Calculated properties

At the r2SCAN+rVV10 level, CaLaAgTe2Se (Cmcm) (at 300 K) shows a phonon frequency at 50% of cumulative κ_lat (grain size 100 nm) of 41 cm⁻¹ and a phonon frequency at 90% of cumulative κ_lat (grain size 100 nm) of 121 cm⁻¹.
According to r2SCAN+U, VFeAsO₆ (P4₂nm, tetragonal) has a root-mean-square displacement of oxygen along the c axis at 298 K of 0.061 Å and a root-mean-square displacement of oxygen perpendicular to the c axis at 298 K of 0.069 Å.